DFT results

crystal & space group & functional & result \\
\hline
LiAgUTe3 & Cmcm & r2SCAN+rVV10 & magnetic moment 0.00 μB per atom \\
Tl2Cd3Cl8 & C2/m & r2SCAN+rVV10 & principal EFG component Vzz at the Tl site -7.45 ×10²¹ V/m²; electric field gradient asymmetry η at the thallium nucleus 0.28 \\